adsorbed manganese cluster of 6 atoms on the clean Ta-terminated θ-TaN(0001) surface, lowest heaped or upright form by DFT-PBEsol (remark: the program warned about an electronic state; its magnetic state differs between methods) -> shortest intracluster Mn–Mn distance 2.18 angstrom, d_min to surface Ta 2.45 angstrom, Bader net charge on the supported cluster (positive = electron-deficient) -1.07 e, net Hirshfeld spin moment of the cluster 15.8 Bohr magnetons, adhesion energy from a single-point free-cluster reference at the supported geometry (positive if bound) 14.39 eV